Formula & System & Theory & Remark & Bader charge of Al (ground state) [e] & Bader charge of Al (with the core hole, counting its charge) [e] \\
\hline
bare AlN(10$\bar{1}$0) surface & surface Al atom (bonded to 3 N, and to Cl of the adsorbate; level with the adsorbate-free surface's top heavy atom; Al-N 1.84 to 1.94 Å, Al-adsorbate Cl 2.24 Å; one of 2 alike) beside intact adsorbed TiCl4, adsorbate coverage of 1.08 per nm² & r²SCAN on r²SCAN+rVV10 geometries & partly dissociated, with a bond stretched by over 18% & 2.40 & 2.63 \\
amorphous Al2O3 with 7.2 F per nm² & surface Al atom (bonded to F and 4 O, and to F of the adsorbate; 1.8 Å below the adsorbate-free surface's top heavy atom) beside intact adsorbed CHF3, coverage 0.90 per nm² & r²SCAN on r²SCAN+rVV10 geometries & one small patch, and a learned potential made the glass; the surface is metastable, as it has a lower form & 2.53 & 3.00 \\
bare RuAl(110) surface & surface Al atom (bonded to 6 Ru and 4 Al, and to Mg of the adsorbate; 0.1 Å below the adsorbate-free surface's top heavy atom) beside reacted MgCp2 (split into C5H5Mg (on Al and Ru) and C5H5 (on Ru)), adsorbate coverage of 1.00 per nm² & r²SCAN on r²SCAN+rVV10 geometries & other products may be lower & 1.64 & 0.16 \\
bare NiAl(110) surface & surface Al atom (bonded to 6 Ni and 2 Al, and to O of the adsorbate; 0.2 Å above the adsorbate-free surface's top heavy atom) beside intact adsorbed EtOH, adsorbate coverage of 1.08 per nm² & r²SCAN on r²SCAN+rVV10 geometries & - & 1.77 & 0.35 \\